Simulation summary

DFT-r2SCAN predicts that Cu4LaMgSc2 in R-3m has a formation enthalpy of -0.1 eV per atom.
DFT-r2SCAN gives Al9Ir8Ti13 in R3m a formation enthalpy of -0.9 eV per atom.
DFT-r2SCAN predicts that CrGaIr2 in P4/mmm has a real relative permittivity (n² − k²) at 633 nm of 1.8 and an imaginary permittivity ε″ at 633 nm of 24.
DFT-r2SCAN gives Fe3RuZr2 in P6_3/mmc a wavelength at the reflectance minimum of 410 nm and a R at the reflectance dip of 53 %.